formula & space group & system & functional & remark & result \\
\hline
adsorbate-free α-Al$_2$O$_3$(1-102) & - & ordered monolayer of the alcohol C10H5F17O (R-OH → RO* + H*, R = 1H,1H,2H,2H-perfluorodecyl, H* on a surface anion), 2.05 molecules per nm², 1 per cell & BEEF-vdW on rev-vdW-DF2 geometries & not checked against measurements & grafting energy per molecule from the vapour onto the ungrafted surface (favourable when negative) -2.32 eV \\
isolated ruthenium adatom on the (111) surface of silver subjected to 3% tensile biaxial strain & - & - & transition-state theory on RPBE with r²SCAN+rVV10's prefactor & not checked against measurements; only a scale, as the barrier is under 3 kT & hopping rate per path in the easiest direction at 25 °C 7.8e+11 s⁻¹; hopping rate per path in the easiest direction at 100 °C 9.1e+11 s⁻¹; hopping rate per path in the easiest direction at 250 °C 1.1e+12 s⁻¹; hopping rate per path in the easiest direction at 400 °C 1.2e+12 s⁻¹ \\
amorphous indium gallium zinc oxide with an atomic ratio of In:Ga:Zn = 3:2:1 & - & O atom (neighbours In at 2.06 Å (which has 5 O), In at 2.07 Å (5 O), In at 2.08 Å (6 O); 2.41 Å from the defect) at an O vacancy (charge +2; the missing O was bonded to 4 In; nearest metals In at 2.4 Å, In at 2.4 Å, In at 2.6 Å, In at 2.7 Å and Ga at 3.3 Å) & HSE06 on r²SCAN geometries & such values missed their lab check; a learned potential made the glass; includes a lasting rearrangement of the glass & ¹⁷O quadrupole coupling constant (C_Q) 4.53 MHz; electric field gradient asymmetry parameter 0.48 \\
Ru & P63/mmc & Os on Ru's site & r2SCAN & not checked against measurements & heat of solution of Os from bulk osmium -0.03 eV \\
surface dissociation step SiClN(CH$_3$)$_2$* + * → SiN(CH$_3$)$_2$* + Cl* on Co/Si-terminated CoSi$_2$(110) & - & - & r²SCAN+rVV10//rev-vdW-DF2 & the same calculation in rev-vdW-DF2 missed its lab check & E$_{TS}$ − E$_{IS}$, with the adsorbed reactant as initial state 0.51 eV \\
monoclinic hafnium oxide & - & Te dopant on an O site (Te$_{\mathrm{O}}$), charge -1, spin 1/2, on the O site with 3 Hf at a mean 2.08 Å, about C1 symmetry, nucleus: Hf with 7 O at 2.05 to 2.24 Å, 3.45 Å from the atom with the most spin & PBEsol on HSE06 geometries & - & local spin population from Voronoi analysis 0.014 electrons \\
bare (10-10) facet of GaN & - & band of the symmetric N-C stretch of CH3 bonded to N (4 modes per cell) at the reacting site after the step Hf(NMe2)4 → Hf(NMe2)3* + NMe2*, 1.0 nm² cell & PBEsol & the product may have lower forms & mean length of the bonds involved in the stretch 1.461 angstrom \\
monoclinic zirconia & P2$_1$/c & Cl–Sr defect pair (Cl$_{\mathrm{O}}$–Sr$_{\mathrm{Zr}}$), charge +3, on the O site with 3 Zr at 2.05 to 2.16 Å, atom: O with 1 Cl at 1.71 Å, 2 Zr at 2.17 to 2.39 Å and 1 Sr at 2.36 Å, 1.7 Å from the defect & r²SCAN ΔSCF & such values missed their lab check; less sure, as charge may have moved towards the hole & ΔE$_B$(O 1s) relative to the same site in the perfect lattice 2.36 eV; O 1s core-level binding energy shift relative to the average over O sites in the perfect crystal 2.14 eV; core-hole screening component of the oxygen 1s XPS chemical shift vs. the same crystallographic site in the defect-free crystal -0.35 eV \\
(110) facet of MgF$_2$ & - & ligand transfer F* + HCOOH → HCOO* + HF, which hands HCOO to a top Mg atom (originally bonded to 5 F), 1.58 nm² cell & rev-vdW-DF2//r²SCAN+rVV10 & not checked against measurements & E$_{ads}$ before reaction (negative = bound) -1.40 eV; reaction energy from the separated reactants to the separated products -0.28 eV; ΔE$_{rxn}$ (separated reactants → adsorbed products, before desorption) -1.41 eV; energy to desorb the gaseous product 1.13 eV \\
Ti-O bond breaking by H$_3$PO$_4$(aq) in TiO$_2$ modeled as a TiF$_3$-OTi(OH)$_3$ cluster & - & 3 further explicit waters, etchant at 1 mol/L, a path on which the metal first binds the new group & PBE0-D3(BJ)/SMD//B3LYP-D4 & this method missed its lab check; the change with temperature is unreliable; the metal has fewer neighbors than in many solids, so may react far more easily than its film; the metal may hold too few waters; ωB97M-V's barriers on metals are below measured ones; forms with a further bridge, which can be much lower, were left out & log10(k$_{Eyring}$/s⁻¹) per bond at 80 °C with 1 mol/L etchant 5.8; log10(k$_{Eyring}$/s⁻¹) per bond at 160 °C with 1 mol/L etchant 7.0 \\
Ga$_3$AlP$_4$ & P-43m & Sb dopant on a P site (Sb$_{\mathrm{P}}$), an ordered alloy, in the growth that favours it most, with chemical potentials relative to the elements of 0 eV for Sb and -0.58 eV for P & r²SCAN with HSE06 band edges & the defect may not keep this charge in a larger cell; not checked against measurements & formation energy in the +1 charge state with the Fermi level at the valence band maximum 1.11 eV \\
bare anatase TiO2(101) & - & etch step *OH + *OH → *O + H2O(g) (H2O forming from OH and a neighbouring OH; once the site has reacted with 2 HBr), 1.16 nm² cell & HSE06-D3(BJ)//r²SCAN+rVV10 & - & calculated E$_{gap}$ (thin slab, incl. surface states, TS) 2.82 eV; calculated E$_{LUMO}$ − E$_{HOMO}$ of the reacted thin slab (surface states counted, any gas product removed) 2.72 eV; E$_{HOMO}$ − E$_{vac}$ of the slab (after the step, any gaseous product desorbed) -7.78 eV; vacuum-aligned lowest unoccupied level of the product slab, free of gaseous products -5.06 eV \\
amorphous indium gallium zinc oxide with an atomic ratio of In:Ga:Zn = 1:1:4 & - & O atom (neighbours Ga at 1.82 Å (which has 4 O), Zn at 1.90 Å (3 O), Zn at 1.95 Å (4 O); 3.13 Å from the defect) at an O vacancy (charge 0; the missing O was bonded to 3 Zn; nearest metals Zn at 1.6 Å, Zn at 1.7 Å, Zn at 2.1 Å, Zn at 3.0 Å and Zn at 3.0 Å) & HSE06 on r²SCAN geometries & such values missed their lab check; a learned potential made the glass; the sign means little, as η is near 1 & ¹⁷O quadrupole coupling constant (C_Q) -4.59 MHz; electric field gradient asymmetry parameter 0.95 \\
SiH$_2$ adsorbed on the Si-terminated Mo$_3$Si(110) surface pre-covered by 17.7 F nm⁻² & - & 1.35 nm² cell & rev-vdW-DF2 & the surface itself rearranges; the layer rearranges into a higher form than its reference, and a lower one may exist; an adsorbed state may be short-lived & net Bader charge of the adsorbate 0.08 e; ΔWF on adsorption -0.23 eV; highest-frequency harmonic mode of the adsorbate 2190 cm-1 \\
Si(100)-(2×1) surface made up of H–Si–Si–OH dimers with all OH groups on one side of the row & - & band of the symmetric Hf-O stretch of O bonded to Hf and Si (mixed with the Si-O stretch of O bonded to Hf and Si; one mode per cell) at the reacting site after the step O-H* + O-HfCl3* → (O)2HfCl2* + HCl (earlier: HfCl4 binds at O-H and loses Cl as HCl), 1.2 nm² cell & PBEsol & not checked against measurements; the product may have lower forms & IR band intensity per simulation cell (electric field along the surface normal) 0.1 km/mol \\
monolayer AlS (GaSe type) on monolayer PtS$_2$, parallel-stacked, AbC BccB & - & sites lettered from the bottom, anions in capitals, strained to a common lattice & r²SCAN+rVV10 & not checked against measurements & calculated band gap 1.69 eV \\
a-Si$_3$N$_4$ surface model with NH$_2$ and NH terminations (areal densities of 4.3 and 4.3 nm⁻², respectively) & - & band of the antisymmetric C-H stretch of CH3 bonded to N (the 3rd highest in wavenumber of 3 such; 3 modes per cell) at the reacting site after the step N-H* + Hf(NMe2)4 → N-Hf(NMe2)3* + HNMe2, 1.2 nm² cell & rev-vdW-DF2 & not checked against measurements; one small patch, and a learned potential made the glass; the product may have lower forms & IR band intensity per simulation cell (electric field along the surface normal) 35 km/mol \\
C-type scandium oxide & - & Pd$_{\mathrm{i}}$ diffusion, path: the lowest for long-range travel, charge 0 & PBEsol & a rival form or path lies close; not checked against measurements & migration volume ΔV$_m$ = ∂E$_m$/∂P 4.0 Å3; strain derivative of the migration barrier for biaxial strain in the (001) plane (tensile positive), minimum over orientations -71 meV/%; dE_m/dε for in-plane biaxial strain, (001) plane (ε > 0 in tension, max. over orientations) -22 meV/%; lower limit over orientations of the slope of hopping barrier versus tensile strain, uniaxial loading along [110] -122 meV/%; largest (most positive) strain coefficient of the migration energy among orientations, under uniaxial tension along [110] 68 meV/% \\
amorphous indium gallium zinc oxide with an atomic ratio of In:Ga:Zn = 2:1:1 & - & O atom (bonded to 2 In and 1 Ga; 2.75 Å from the defect) at an O vacancy with one H 2.3 Å away (charge -1; as H on metal; the missing O was bonded to 1 In, 1 Ga and 1 Zn; the metals nearest to the vacant site are Ga at 1.6 Å, In at 1.8 Å, Zn at 2.6 Å, Zn at 2.9 Å and Ga at 3.4 Å) & LAK on r²SCAN geometries & such values missed their lab check; a learned potential made the glass; metals trap two of the electrons, and in HSE06 such forms are almost never as stable as charge +1 & ¹⁷O quadrupole coupling constant (C_Q) 5.06 MHz \\
the reaction MoN(PF3)* → MoN* + PF3* on Mo/N-terminated β-Mo2N(001) & - & - & harmonic transition-state theory on RPBE//rev-vdW-DF2 & a ligand is bound by another atom than usual; no saddle was found on the path & log₁₀ of the forward rate constant k$_f$ (s⁻¹) at 200 °C 12.7; log₁₀ of the forward rate constant k$_f$ (s⁻¹) at 300 °C 12.9; log₁₀ of the forward rate constant k$_f$ (s⁻¹) at 400 °C 13.1 \\
alpha-quartz SiO2 & P3221 & P on Si's site next to a vacancy of Si, net spin 1 μB at charge -2 and 0 μB at charge -3, in a metastable form at charge -2 & DD-r²SCAN & one charge is never the lowest (negative U); an unsure charge correction; such barriers missed their lab check, and real ones can be far lower & ΔE$_b$ for electron capture, q = -2 (classical, from potential energy curves along the configuration coordinate) 1.06 eV; non-radiative electron-capture barrier by Marcus theory, starting from charge state -2 0.93 eV \\
wurtzite aluminum nitride & P6$_3$mc & Sn dopant on an Al site (Sn$_{\mathrm{Al}}$), charge 0, spin 1/2, about Cs symmetry, nucleus: Al with 4 N at 1.89 to 1.90 Å, 5.22 Å from the atom with the most spin & r²SCAN on HSE06 geometries & this charge is never the stable one; rough, as it's sensitive to the k-mesh; the isotropic part lacks core polarization & isotropic ²⁷Al HFCC 10.5 MHz; ²⁷Al anisotropic hyperfine constant b (A∥ = a + 2b) 0.33 MHz \\
Zr at the fcc Cu Σ19(331)[1-10] symmetric tilt grain boundary & - & substituting for Cu on the boundary plane, one solute atom per 1.11 nm² & r2SCAN & this method missed its lab check & solute segregation energy, referenced to a substitutional site in bulk Cu (negative values favour segregation) -0.77 eV \\
titanium (Ti) & P6$_3$/mmc & free-standing 0.61 nm diameter [2-1-10] nanowire, 5 atoms per repeat & r2SCAN & - & N$_{broken}$/N$_{bulk}$ for bonds no longer than 3.45 Å in the ideal cut 43 %; proportion of under-coordinated atoms in the unrelaxed, as-cut geometry 100 % \\
purple plague (AuAl$_2$) & Fm-3m & Cr dopant on an Al site (Cr$_{\mathrm{Al}}$) & r2SCAN & not checked against measurements & defect formation energy of dissolved Cr, chemical potentials fixed by bulk Cr and bulk Al 1.31 eV \\
Al(CH$_3$)$_2$Cl* on Al-terminated RuAl(100) at a preadsorbed EtCp coverage of 2.5 nm⁻² & - & 1.61 nm² cell & rev-vdW-DF2 & the search may have missed a lower arrangement of the layer & shortest Al(adsorbate)–Al(surface) bond length 2.58 angstrom; shortest Al-Ru distance (adsorbate Al, surface Ru) 2.58 angstrom; shortest C-Al distance (adsorbate C, surface Al) 2.25 angstrom; shortest Cl-Al distance (adsorbate Cl, surface Al) 2.42 angstrom; d$_{max}$(Al-C) within the adsorbate 2.16 angstrom; intra-adsorbate Al–Cl bond length 2.38 angstrom \\
amorphous indium gallium zinc oxide with an atomic ratio of In:Ga:Zn = 3:1:1 & - & In atom (neighbours O at 2.04, 2.08, 2.15, 2.32 and 2.37 Å; nearest metal Zn at 3.09 Å; 2.16 Å from the defect) at an O vacancy (charge +2; the missing O was bonded to 4 In; nearest metals In at 2.2 Å, In at 2.4 Å, In at 2.5 Å, In at 2.8 Å and Zn at 3.3 Å) & r²SCAN ΔSCF & not checked against measurements; a learned potential made the glass; includes a lasting rearrangement of the glass; without the cell's charged background, about 0.2 eV higher per unit of positive charge & In 3d binding energy relative to the average for indium in the defect-free film 0.32 eV \\
dimolybdenum carbide (Mo$_2$C) & Pbcn & cleavage on the (001) plane, ζ-Fe2N-type structure, axes a < c < b, a cut that shares one atomic plane's atoms between the two sides, with C outermost on both sides & r2SCAN & this cut was chosen for its relaxed work, and a flat one may break fewer bonds & bonds cut per unit area of the cleavage plane 21.0 per nm² \\
F_O in a-InGaZnO$_4$ & - & at an O site originally bonded to Ga at 1.92 Å, Zn at 2.00 Å, Ga at 2.11 Å, In at 2.25 Å & HSE06 (relaxed in HSE06) & a learned potential made the glass; not checked against measurements; one site in one model & Fermi level, counted upwards from the conduction band minimum, at which the ion takes two electrons and parts into a neutral O vacancy and a distant ion (charge +1) 0.83 eV \\
surface reaction HCOOH(ad) → HCOO(ad) + H(ad) on ethylbenzene-modified Mo(321) (1.2 molecules nm⁻²) & - & 1.67 nm² cell, PhEt: ethylbenzene & optB88-vdW//rev-vdW-DF2 & the same calculation in rev-vdW-DF2 missed its lab check on clean surfaces' barriers; any barrier to entering the layer is left out & E$_{TS}$ − E(gas-phase reactant) -1.37 eV \\
amorphous In$_2$O$_3$ & - & O atom (bonded to 4 In; 2.82 Å from the defect) at an O vacancy holding one H (charge +1; as H on metal; the missing O was bonded to 4 In; nearest metals In at 2.0 Å, In at 2.4 Å, In at 2.5 Å, In at 2.6 Å and In at 3.4 Å) & LAK on r²SCAN geometries & such values missed their lab check; a learned potential made the glass; the sign means little, as η is near 1 & ¹⁷O quadrupole coupling constant (C_Q) 1.71 MHz \\
amorphous In-Ga-O with In:Ga = 1:2 & - & O atom (bonded to 2 In and 1 Ga; 2.13 Å from the defect) at an O vacancy with two H 3.5 and 4.1 Å away (charge 0; as two H on metals; the missing O was bonded to 1 In and 2 Ga; the metals nearest to the vacant site are Ga at 2.0 Å, In at 2.0 Å, Ga at 2.3 Å, In at 3.0 Å and In at 3.5 Å) & LAK on r²SCAN geometries & such values missed their lab check; a learned potential made the glass & ¹⁷O quadrupole coupling constant (C_Q) 5.72 MHz \\